HSE06 gives dangling bond on a silicon atom with two nitrogen and one oxygen nearest neighbors, in the vicinity of the Si2N2O/Si(001) interface (3.4 Å into the amorphous Si2N2O from interface 2, total charge 0, reaction: Si-H + NH3 → Si-NH2 + H2) (remark: one path at one site in one model; the bonds that change differ from those named; not checked against measurements) an activation energy of the forward reaction of 2.48 eV, a reverse barrier of 0.98 eV and an energy change of the reaction (products minus reactants) of 1.50 eV. HSE06 predicts that a •C≡Si_3 centre near the polar-face 4H-SiC/SiO2 interface (0.8 Å into the 4H-SiC from interface 2, the C face, (000-1), of 4H-SiC against SiO2, total charge 0, reaction: C-H + HF → C-F + H2) (remark: one path at one site in one model; more than one step, with one saddle converged; not checked against measurements) has an activation energy of the forward reaction of 5.51 eV and a reverse barrier of 3.31 eV. r²SCAN gives a Si dangling bond (backed by two Si and one O) near the interface of SiO2 on Si0.75Ge0.25(001) strained to Si (0.7 Å into the Si0.75Ge0.25 from interface 2, total charge 0, reaction: Si-H + H′2 → Si-H′ + HH′) (remark: one path at one site in one model; the same calculation in HSE06 missed its lab check) an activation energy of the forward reaction of 1.48 eV. HISS gives an O dangling bond (backed by one Si) near the interface of SiO2 on Si(001) (3.8 Å into the amorphous SiO2 from interface 1, total charge 0, reaction: O-H → bare O + H on a nearby anion) (remark: one path at one site in one model; a route with other bond changes is lower; not checked against measurements) an activation energy of the forward reaction of 2.75 eV and a reverse barrier of 0.27 eV. HISS predicts that an interfacial Si dangling bond with two Si and one Ge neighbours at HfO2/SiO2 on Si0.75Ge0.25(001) coherently strained to Si (0.4 Å into the Si0.75Ge0.25 from interface 1, the upper (001) face of Si0.75Ge0.25 against SiO2, total charge 0, reaction: Si-H → bare Si + H in a nearby bond) (remark: one path at one site in one model; the same calculation in HSE06 missed its lab check) has an activation energy of the forward reaction of 2.83 eV. RPBE predicts that V_O defect in the interface region of Si4O5N2 on Si(001) (0.8 Å into the amorphous Si4O5N2 from interface 1, total charge 0, reaction: among the atoms of Si-Si + H2, a step that breaks H-H and forms Si-H and Si-H) (remark: one path at one site in one model; a more direct path may be much lower; not checked against measurements) has an activation energy of the forward reaction of 0.72 eV and a reverse barrier of 2.57 eV. HSE06 gives a germanium dangling bond back-bonded to three germanium atoms near the interface of SiO2 with Ge(001) (0.7 Å into the Ge from interface 1, total charge 0, reaction: Ge• + H2 → Ge-H + H) (remark: one path at one site in one model; not checked against measurements) an activation energy of the forward reaction of 1.55 eV, a reverse barrier of 0.10 eV and an energy change of the reaction (products minus reactants) of 1.44 eV. HISS predicts that a N3≡Ga• dangling bond near the SiO2/GaN polar-face interfaces (0.7 Å into the GaN from interface 1, the Ga face, (0001), of GaN against SiO2, total charge 0, reaction: Ga• + H2O → Ga-OH + H) (remark: one path at one site in one model; the released atom ends up bonded, not free; an end point may not be fully relaxed; may include a change elsewhere in the stack; not checked against measurements) has an activation energy of the forward reaction of 1.87 eV. HSE06 predicts that V_N defect in the interface region of Si3N4 on Si(001) (2.1 Å into the amorphous Si3N4 from interface 1, total charge +1, reaction: among the atoms of the N vacancy + H2, a step that breaks Si-Si and H-H and forms Si-H and Si-H) (remark: one path at one site in one model; a more direct path may be much lower; not checked against measurements) has an activation energy of the forward reaction of 1.15 eV and a reverse barrier of 2.38 eV. r²SCAN gives oxygen vacancy (V_O) close to the interface between amorphous ZrO2 and amorphous SiO2 (1.2 Å into the amorphous ZrO2 from interface 1, total charge +1, reaction: H in the O vacancy → the vacancy + H on a nearby anion) (remark: one path at one site in one model; an end point may not be fully relaxed; may include a change elsewhere in the stack; more than one step, with one saddle converged; the path dips below its start; not checked against measurements) an activation energy of the forward reaction of 2.57 eV. RPBE gives ordinary Ga–O bond in the vicinity of the interface of amorphous HfO2 on amorphous InGaZn4O7 (2.1 Å into the amorphous InGaZn4O7 from interface 1, total charge 0, reaction: Ga-O + H2 → Ga-H + H-O) (remark: one path at one site in one model; not checked against measurements) an activation energy of the forward reaction of 0.22 eV. HISS predicts that a non-defective Si–O linkage near the a-SiO2/a-InGaZnO4 heterointerface (model 2) (2.1 Å into the amorphous SiO2 from interface 1, total charge 0, reaction: Si-O + H2O → Si-OH + H-O) (remark: one path at one site in one model; may include a change elsewhere in the stack; not checked against measurements) has an activation energy of the forward reaction of 1.69 eV, a reverse barrier of 1.08 eV and an energy change of the reaction (products minus reactants) of 0.61 eV. r²SCAN predicts that a Ge dangling bond backed by two Si and one Ge near the interface of SiO2 on relaxed Si0.25Ge0.75(001) (0.9 Å into the Si0.25Ge0.75 from interface 1, total charge 0, reaction: Ge• + H2 → Ge-H + H) (remark: one path at one site in one model; the released atom ends up bonded, not free; the same calculation in HSE06 missed its lab check) has an activation energy of the forward reaction of 0.65 eV. r²SCAN gives an O vacancy near the interface of GeO2 on Ge(001) (0.6 Å into the amorphous GeO2 from interface 1, total charge +1, reaction: among the atoms of Ge-H-Ge, a step that breaks Ge-H and forms Ge-Ge and O-H) (remark: one path at one site in one model; a more direct path may be much lower; may include a change elsewhere in the stack; more than one step, with one saddle converged; not checked against measurements) an activation energy of the forward reaction of 1.29 eV. HSE06 gives a regular O atom near the interface of an amorphous Al2O3 film on a bixbyite In2O3(001) surface (0.1 Å into the amorphous Al2O3 from interface 1, total charge +1, reaction: O-H → H on another O, sought towards the channel's middle) (remark: one path at one site in one model; not checked against measurements) an activation energy of the forward reaction of 0.02 eV, a reverse barrier of 0.69 eV and an energy change of the reaction (products minus reactants) of -0.67 eV. HSE06 gives Ge dangling bond with two Ge and one O back bonds near the Ge(001)/Al2O3 interface (0.3 Å into the Ge from interface 2, the lower (001) face of Ge against Al2O3, total charge 0, reaction: Ge• + HF → Ge-F + H) (remark: one path at one site in one model; the released atom ends up bonded, not free; the start is hardly a minimum; not checked against measurements) an activation energy of the forward reaction of 0.00 eV and an energy change of the reaction (products minus reactants) of -0.21 eV. RPBE predicts that Si dangling bond with two Si and one O back bonds near the interface of Si(001) with a HfO2/SiO2 stack (0.6 Å into the Si from interface 1, the upper (001) face of Si against SiO2, total charge 0, reaction: Si-H → bare Si + H on a nearby anion) (remark: one path at one site in one model; the same calculation in HSE06 missed its lab check) has an activation energy of the forward reaction of 3.05 eV. HSE06 gives oxygen vacancy (V_O) close to the interface between amorphous Al2O3 and amorphous InGaZn4O7 (1.4 Å into the amorphous InGaZn4O7 from interface 2, total charge 0, reaction: the O vacancy + H2 → 2 H on its cations) (remark: one path at one site in one model; the reactants have a lower arrangement; not checked against measurements) an activation energy of the forward reaction of 0.53 eV and an energy change of the reaction (products minus reactants) of -0.76 eV. RPBE predicts that a N3≡Si• dangling bond near the Si3N4/GaN polar-face interfaces (5.1 Å into the amorphous Si3N4 from interface 2, the N face, (000-1), of GaN against Si3N4, total charge 0, reaction: among the atoms of Si-H + NH3, a step that breaks Si-H, Si-H and N-H and forms Si-H, Si-H and H-N) (remark: one path at one site in one model; a more direct path may be much lower; not checked against measurements) has an activation energy of the forward reaction of 1.96 eV and a reverse barrier of 1.96 eV. RPBE gives ordinary Al–O bond in the vicinity of the interface of amorphous Al2O3 on amorphous InGaZnO4 (0.3 Å into the amorphous InGaZnO4 from interface 1, total charge 0, reaction: among the atoms of Al-O + H2, a step that breaks In-O, Zn-O, Zn-O and H-H and forms Zn-O, Zn-H, Zn-O and O-H) (remark: one path at one site in one model; a more direct path may be much lower; not checked against measurements) an activation energy of the forward reaction of 1.67 eV and a reverse barrier of 0.85 eV. HISS gives oxygen vacancy (V_O) close to the interface between amorphous HfO2 and amorphous In3GaZn2O8 (2.0 Å into the amorphous HfO2 from interface 1, total charge +1, reaction: H in the O vacancy → the vacancy + H on a nearby anion) (remark: one path at one site in one model; not checked against measurements) an activation energy of the forward reaction of 2.17 eV. r²SCAN+rVV10 predicts that a regular Si-Si bond near the SiO2/strained-Si0.5Ge0.5(001) interface (lattice-matched in plane to Si) (1.6 Å into the Si0.5Ge0.5 from interface 1, total charge 0, reaction: among the atoms of Si-Si + H2O, a step that breaks Si-Si and O-H and forms Si-O, Si-H and Si-O) (remark: one path at one site in one model; a more direct path may be much lower; not checked against measurements) has an activation energy of the forward reaction of 2.42 eV and a reverse barrier of 2.15 eV. r²SCAN predicts that ordinary Ga–O bond in the vicinity of the interface of amorphous HfO2 on amorphous InGa3Zn2O8 (2.2 Å into the amorphous InGa3Zn2O8 from interface 1, total charge 0, reaction: Ga-O + H2O → Ga-OH + H-O) (remark: one path at one site in one model; may include a change elsewhere in the stack; not checked against measurements) has an activation energy of the forward reaction of 0.55 eV, a reverse barrier of 0.54 eV and an energy change of the reaction (products minus reactants) of 0.01 eV. r²SCAN gives a Si dangling bond (backed by three Si) near the interface of HfO2 on Si(001) (0.7 Å into the Si from interface 2, the lower (001) face of Si against HfO2, total charge 0, reaction: Si• + H2 → Si-H + H) (remark: one path at one site in one model; the released atom ends up bonded, not free; the same calculation in HSE06 missed its lab check) an activation energy of the forward reaction of 0.88 eV, a reverse barrier of 0.94 eV and an energy change of the reaction (products minus reactants) of -0.06 eV.